First-principles data

| crystal | symmetry | case | theory | remark | result | experiment |
|---|---|---|---|---|---|---|
| MnTiVSe4 | No. 1 | Mg substituting for Ti, 1 of 4 replaced | HSE06 hybrid DFT | - | theoretical widest gap near the Fermi level 1.200 eV; theoretical gap between filled and empty levels 1.200 eV; net spin moment of the cell 0.000 μB; largest spin moment on one atom 4.570 μB | - |
| BaRuSbO6 | No. 149 | - | B3PW91 | - | theoretical widest gap near the Fermi level 2.107 eV; theoretical gap between filled and empty levels 2.107 eV; largest spin moment on one atom 2.093 μB | - |
| CdI2 | P-3m1 | Cl substituting for I (site 2 of 5), 1 in 30 | HSE06+D3(BJ) | - | theoretical widest gap near the Fermi level 3.238 eV; theoretical gap between filled and empty levels 3.238 eV | undoped CdI2 (phase not stated): band gap = 3.1 eV (bulk) |
| Mg3Al2Se6 | No. 146 | neutral Al self-interstitial, cell size N_atoms = 33 | HSEsol | doubtful: a missing or small moment may come from starting with too little spin, or none | theoretical widest gap near the Fermi level 1.411 eV; theoretical gap between filled and empty levels 0.000 eV; net spin moment of the cell 0.000 μB; largest spin moment on one atom 0.000 μB | - |
| CsLaIn2Br6 | No. 146 | neutral Cs vacancy, cell size N_atoms = 40 | rVV10 | - | theoretical widest gap near the Fermi level 1.824 eV; theoretical gap between filled and empty levels 0.000 eV | - |
| TlCoB2O6 | R-3 | neutral O vacancy, 30-atom cell | HSE06 hybrid DFT | doubtful | theoretical widest gap near the Fermi level 0.663 eV | - |
| Sc2ZnVO6 | P1 | neutral O vacancy (site 5 of 6), 30-atom cell | r2SCAN meta-GGA | - | theoretical widest gap near the Fermi level 1.736 eV; theoretical gap between filled and empty levels 0.233 eV | - |
| Ga3Al4As2Sb5 | No. 1 | - | r2SCAN0 | - | theoretical widest gap near the Fermi level 2.048 eV; theoretical gap between filled and empty levels 2.048 eV | - |